Crystal	Space group	Case	Theory	Result
LaAu2CuGa2	P-3m1	on the lattice of LaAu2AgGa2	PBEsol	density of states N(E) averaged over approximately EF ± 0.2 eV 0.589 states/eV per atom
monoclinic Cd2SnSe3S	Cm	uniaxial [001] strain of +3.6%	GLLB-SC	computed Eg^dir 2.329 eV